DFT results

formula; symmetry; theory; remark; result
Ni2CoTeO6; R3; r²SCAN+U; -; volume 10.6 Å³ per atom
Y4RhIn3; P4/mmm; r2SCAN; -; "permittivity at 633 nm (ε1) 1.5; permittivity at 633 nm (ε2) 16"
tetragonal MgAgTlF₆; P4₂nm, No. 102; r2SCAN; -; "electron density of states mass 0.59 m_e; effective density of conduction states at 300 K 1.1e+19 per cm³; distance to the next conduction band 1.03 eV; hole mass 4.6 m_e; hole density of states mass 18 m_e; effective density of valence states at 300 K 1.9e+21 per cm³"
triclinic C₁₈H₂₄N₁₀O₁₂Zn; P-1, No. 2; r²SCAN+rVV10; -; "energy above hull 182 meV/atom; cohesive energy 4.76 eV/atom; density 1.83 g/cm³"
orthorhombic In₉Ni₄La₁₁; Cmmm, No. 65; r2SCAN; -; "states at the Fermi level per eV per atom of its element (La 5d) 0.74; states at the Fermi level per eV per atom of its element (La 4f) 0.084; states at the Fermi level per eV per atom of its element (Ni 3d) 0.26; states at the Fermi level per eV per atom of its element (In 5s) 0.027; states at the Fermi level per eV per atom of its element (In 5p) 0.36"
orthorhombic SnAgZrMg; Pmmm, No. 47; r2SCAN; -; "quadrupole coupling size (Zr) 5.93 MHz; highest NQR line (Zr) 1.73 MHz; field gradient Vzz (Ag) 7.56 ×10²¹ V/m²; field gradient's asymmetry (Ag) 0.65; field gradient Vzz (Sn) 22.2 ×10²¹ V/m²; field gradient's asymmetry (Sn) 0.16"
C12H10ClIN2; P-1; r²SCAN+rVV10; -; "elastic constant (C11) 16.7 GPa; elastic constant (C12) 7.8 GPa; elastic constant (C13) 7.0 GPa; elastic constant (C22) 18.0 GPa; elastic constant (C23) 15.0 GPa; elastic constant (C33) 25.3 GPa"
Zr2PdPtGa2; P-6m2; r2SCAN; -; net moment 0.00 μB per atom
monoclinic MnMgLi₄O₆; C2, No. 5; r²SCAN+U; -; volume 8.4 Å³ per atom
trigonal Zn₂Ag₂Ca₃Sb₄; P-3m1, No. 164; r²SCAN+rVV10; -; "plasma frequency 1.28 eV; rms Fermi velocity 5.38 ×10⁵ m/s; resistivity times mean free path 188 ×10⁻¹⁶ Ω m²; lowest plasma frequency 0.23 eV; highest plasma frequency 1.56 eV; resistivity times mean free path along best axis 128 ×10⁻¹⁶ Ω m²"
monoclinic C₁₆H₁₂Cl₂O₃; Cc, No. 9; r²SCAN+rVV10; -; "mean Bader basin volume (C) 9.5 Å³; mean Bader basin volume (H) 5.5 Å³; mean Bader basin volume (O) 16.2 Å³; mean Bader basin volume (Cl) 33.1 Å³"
monoclinic Y₂LaNa₃Se₆; C2/m, No. 12; r²SCAN+rVV10; -; "bulk over shear modulus 1.54; longitudinal sound speed 4.14 km/s; transverse sound speed 2.44 km/s; mean sound speed 2.71 km/s; Debye temperature 272 K; minimum lattice thermal conductivity 0.57 W/(m K)"
tetragonal Ni₅HfSb; P4/mmm, No. 123; r2SCAN; -; states at Fermi level with spin-orbit coupling 0.49 per eV per atom
tetragonal InRh₅Fe₄; P4/mmm, No. 123; r2SCAN; metallic, and in good metals electrons carry most of the heat; "bulk over shear modulus 2.33; longitudinal sound speed 5.58 km/s; transverse sound speed 2.91 km/s; mean sound speed 3.26 km/s; Debye temperature 402 K; minimum lattice thermal conductivity 1.1 W/(m K)"
Cs2Be3S4; Ibam; r2SCAN; -; "mean Bader charge (Cs) 0.80 e; mean Bader charge (Be) 1.68 e; mean Bader charge (S) -1.66 e"
tetragonal SnAuAg₂Te₄; I-42m, No. 121; r²SCAN+rVV10; -; energy of formation -0.07 eV per atom
monoclinic NpPd₂Cs₂Te₄; C2/m, No. 12; r²SCAN+rVV10; -; energy of formation -0.95 eV per atom
triclinic Mo₄Li₂O₁₃; P-1, No. 2; HSE06; -; computed band gap 3.57 eV
Sr5Zn; P4/mmm; r2SCAN; -; "elastic constant (C11) 32.8 GPa; elastic constant (C12) 1.6 GPa; elastic constant (C13) 10.1 GPa; elastic constant (C33) 26.4 GPa; elastic constant (C44) 10.2 GPa; elastic constant (C66) 4.9 GPa"
Hf2PdZn3; Fmmm; r2SCAN; -; "interband ε2 (3 eV) 11; interband ε2 (5 eV) 9.3"
Ac2HfO2N2; I4/mmm; r2SCAN; -; "electron density of states mass 0.48 m_e; effective density of conduction states at 300 K 8.3e+18 per cm³; distance to the next conduction band 0.11 eV; hole mass 0.46 m_e; hole density of states mass 1.7 m_e; effective density of valence states at 300 K 5.5e+19 per cm³"
Y2MgTe3; R-3c; r²SCAN+rVV10; -; "unscreened plasma energy of free electrons 2.90 eV; least unscreened plasma energy over polarisations 2.68 eV; lowest plasmon 15.95 eV; sunlight absorbed by an opaque piece 64 %; daylight through a 10 nm film 76 %; width of hyperbolic range 0.00 eV"
triclinic C₁₉H₁₅NO₄; P-1, No. 2; r²SCAN+rVV10; -; "nearest neighbours (C–H) 1.08 Å; nearest neighbours (C–O) 1.21 Å; nearest neighbours (C–C) 1.38 Å; nearest neighbours (C–N) 1.39 Å"
triclinic Pr(NH₂SO₃)₃·2H₂O; P-1, No. 2; r²SCAN+rVV10; -; "hole density of states mass 14 m_e; effective density of valence states at 300 K 1.4e+21 per cm³; distance to the next valence band 0.01 eV"